With revTPSS, we obtain for tetragonal MgCd2Ir2Ag (I4mm, no. 107) (remark: doubtful: it includes the strain energy of another functional's geometry) a mixing enthalpy with respect to P4/mmm Mg3Ir2Ag and P4/mmm Cd3Ir2Ag of -4.588 meV/atom.